According to r2SCAN, Mg2ZnP2 (P3m1) has a modulus of elasticity in shear of 34.4 GPa, an E-modulus of 88.9 GPa, a ν of 0.29, a ρ of 3.19 g/cm^3, a bulk modulus of 69.7 GPa and a universal elastic anisotropy index of 1.0.

According to r2SCAN+rVV10, BiLa4Sb3 (I4/mmm, no. 139) has a modulus of elasticity in shear of 32.9 GPa, an E-modulus of 82.6 GPa, a ν of 0.26, a ρ of 6.66 g/cm^3, a bulk modulus of 56.3 GPa and a universal elastic anisotropy index of 1.5.